Calculated properties

| formula | space group | system | method | remark | energy of formation [eV] |
|---|---|---|---|---|---|
| RuRh6Pd | P4/mmm | neutral Rh-on-Pd antisite, 32-atom cell, from the pure elements | LAK | doubtful: it includes the strain energy of another functional's geometry | -0.34 |
| InBi2Se4Cl | C2/m, No. 12 | neutral bismuth vacancy (V_Bi), vs. pure elements, 24 atoms/cell | HSE06 | doubtful: it includes the strain energy of another functional's geometry | 3.62 |
| Zr3TaN2 | Cmcm | neutral O interstitial, 24-atom cell, from the pure elements | SevenNet-0 (machine-learned potential) | - | -4.33 |
| GaNb4C2P | P-6m2, No. 187 | neutral niobium interstitial (Nb_i), vs. pure elements, 32 atoms/cell | PBEsol | - | 1.74 |
| RuZrSi | Cc, No. 9 | neutral silicon vacancy (V_Si) (next to 3 Ru and 6 Zr), vs. pure elements, 36 atoms/cell | r2SCAN+SOC | doubtful: it includes the strain energy of another functional's geometry | 3.90 |
| Mg3CdZn3O7 | Cm | neutral O vacancy (site 4 of 7), 28-atom cell, from the pure elements | MACE-MPA-0 (machine-learned potential) | - | 3.67 |
| PbSrNa2Cl6 | R3, No. 146 | neutral sodium vacancy (V_Na) (site 1 of 2), vs. pure elements, 40 atoms/cell | r2SCAN | - | 4.98 |
| NiRh7 | Fm-3m, No. 225 | neutral nickel vacancy (V_Ni), 32-atom supercell, Ni-rich conditions | HSE06 | doubtful: it includes the strain energy of another functional's geometry | 2.06 |